- wurtzite ZnO (P63mc), Li on Zn's site, net spin 1 μB at charge 0 and 0 μB at charge -1: DD-r2SCAN + one-dimensional multiphonon theory with HSE06 coupling (remark: this level is far from its measurements; such values missed their lab check badly, and real capture can be far faster) direct multiphonon capture cross-section at 300 K (electron capture at charge 0) 7.5e-22 cm²
- Hf₀.₅Zr₀.₅O₂ (polar orthorhombic Pca2₁) doped with Sc on 6.25% of the cation sublattice and charge-balanced by vacancies on 1.56% of O sites, biaxially strained (+2%) (001) film, single Hf₁₅Zr₁₅Sc₂O₆₃ SQS, coherent polarization reversal by exchange of the polar and nonpolar spacer layers: LDA (remark: the same calculation in r2SCAN+rVV10 missed its lab check; real films switch at far lower fields) intrinsic coercive field from the path's steepest slope (forward) 29.6 MV/cm, intrinsic coercive field from the path's steepest slope (backward) 25.5 MV/cm